Calculated properties

* α-quartz SiO2(0001) with 9.7 geminal silanols per nm², etch step (*O)2SiF(OH) + HF(g) → (*O)SiF2(OH) + *OH (HF breaking the Si-O back bond), 1.44 nm² cell: RPBE//r²SCAN+rVV10 (remark: not checked against measurements) E_ads before reaction (negative = bound) -0.24 eV, reaction energy referenced to the separated reactants 0.32 eV, reaction energy ΔE = E(product) − E(separated reactants), most favorable site found -0.04 eV
* BH2OCH(CH2N(CH3)2)(CH3) adsorbed on Ni(111): detailed balance with unit sticking on optB88-vdW//rev-vdW-DF2 (remark: the same calculation in rev-vdW-DF2 missed its lab check on binding energies) log10(k_d/s⁻¹) for desorption at 200 °C -0.8, log10(k_d/s⁻¹) for desorption at 300 °C 2.4, log10(k_d/s⁻¹) for desorption at 400 °C 4.7
* a-In-Zn-O (cation ratio In:Zn = 1:3), O atom (bonded to 4 Zn at 1.89 to 2.08 Å), quenched structure 2, no defects: LAK on r²SCAN geometries (remark: such values missed their lab check; a learned potential made the glass) C_Q(¹⁷O) -1.81 MHz
* water attack on SiHF₂-H with Si–H bond rupture in aqueous media, 3 additional explicit water molecules, pure water, associative mechanism: ωB97M-V/SMD//B3LYP-D4 (remark: this method missed its lab check; a structure keeps a stray imaginary mode) adduct-intermediate electronic energy measured from the reactants at infinite separation -24.9 kJ/mol
* amorphous In-Ga-Zn-O (In:Ga:Zn = 1:1:2), mean spectrum of 8 random O atoms, melt-quench model no. 2, without defects, 1 eV smearing, energy calibration from the experimental ZnO peak position: LAK with a full core hole on r²SCAN geometries (remark: not checked against measurements; a learned potential made the glass) height of the only peak in the O K-edge absorption cross-section 0.90 Mb
* LaRh in Cmcm, orthorhombic, at the r2SCAN equilibrium geometry, lattice constants ordered a < c < b: HSE06 + Boltzmann transport with a constant relaxation time (remark: the same calculation in r2SCAN missed its lab check on Hall coefficients for a constant mean free path) ordinary R_H at 295 K (H ∥ a, low-field limit, negative if electron-like) -4.34 ×10⁻¹⁰ m³/C, ordinary R_H (B ∥ b, B → 0, 295 K) 6.96 ×10⁻¹⁰ m³/C, ordinary Hall coefficient R_0 in the low-field limit (T = 295 K, H ∥ c, negative for electrons) -27.9 ×10⁻¹⁰ m³/C, low-field ordinary Hall constant at 295 K, averaged over field directions (positive if hole-like) -8.43 ×10⁻¹⁰ m³/C
* the reaction Mo(N(CH3)2)3(NH)* → Mo(N(CH3)2)3* + NH* on Mo/N-terminated β-Mo2N(001): harmonic transition-state theory on optB88-vdW//rev-vdW-DF2 (remark: the same calculation in rev-vdW-DF2 missed its lab check on barriers) log10 k_fwd (s⁻¹) at 200 °C 1.9, log10 k_fwd (s⁻¹) at 300 °C 3.9, log10 k_fwd (s⁻¹) at 400 °C 5.3, log10 of the reverse rate constant in s⁻¹ at 300 °C, per site at unit coverages 1.8
* thermal atomic layer deposition of MoSi₂ from MoBr₄ followed by Si₃H₈ on the Si-terminated (112) surface of tetragonal MoSi₂, doses: 10 Pa for 2 s then 100 Pa for 10 s, with 5 s purges: a mean-field microkinetic model on rev-vdW-DF2 (worse than guessing on published processes) (remark: this model missed its lab check; growth from the precursor alone may be false; some by-products' volatility is assumed; saturation is unsure, as dense layers rebuild the surface; self-limited growth; the amount may depend on the film's assumed reach) net Mo GPC at 300 °C 9.4 atoms/nm², net Si GPC at 300 °C 19 atoms/nm², net Mo GPC at 400 °C 12 atoms/nm², net Si GPC at 400 °C 24 atoms/nm²
* amorphous InGaZnO4 (cooled at 3 K/ps), O atom (bonded to 3 In and 1 Ga at 1.84 to 2.19 Å), defect-free, quenched sample 3: LAK on r²SCAN geometries (remark: such values missed their lab check; a learned potential made the glass) C_Q(¹⁷O) 1.83 MHz
* CH₃C(C)C(CH)CH₃* + O* -> CH₃C(C)C(C)CH₃* + OH* on Ru (0001): RPBE//rev-vdW-DF2 E_a relative to separately adsorbed reactants 1.49 eV
* gaseous RuO(OH), name: hydroxooxoruthenium: ωB97M-V//ωB97X-D3(BJ) (remark: a ground state's spin is unsure) quartet-state electronic energy with respect to the doublet state 0.35 eV
* interstitial F at the Σ7 (321)[-111] symmetric tilt grain boundary in CsCl-type NiAl, one solute atom per 0.92 nm²: r2SCAN (remark: not checked against measurements) most negative segregation energy from an interstitial site in bulk NiAl (negative if segregation is favoured) -1.88 eV